| Formula | Space group | Case | Functional | Calculated VBM–CBM gap [eV] |
|---|---|---|---|---|
| Ni₃Pt₂Y₃ | P6̄2m | using the Y₃Pt₂Au₃ cell parameters | PBEsol+DMFT | 0.00 |